DFT results

Crystal & Symmetry & Case & Method & Atomic volume [Å³ per atom] \\
\hline
HfScV2Al4Sb4 & C222 & 1 + 1 superlattice & MACE-MPA-0 (machine-learned potential) & 19.4 \\